Computed values

Formula	Space group	Theory	Magnetic moment [μB/atom]
La3NTe	P6_3/mmc, no. 194	r2SCAN+rVV10	0.00